DFT results

crystal & case & theory & remark & result \\
\hline
Si-site vacancy near SiO$_2$ on Si(001), model #3 & 7.6 Å deep on the Si side of interface 1, 4 Si bonds at the site & HSE06 & one site in one model; this method missed its lab check & 29Si isotropic hyperfine interaction at the main spin-bearing atom, charge state -1 -280.2 MHz \\
near-interface O vacancy with incorporated Cl in the Si$_4$O$_5$N$_2$/Si(001) stack & 0.3 Å from interface 1 on the amorphous Si$_4$O$_5$N$_2$ side & HSE06 & one site in one model; its depth differs with its charge; this method missed its lab check & 29Si isotropic hyperfine interaction at the main spin-bearing atom, charge state 0 -276.5 MHz \\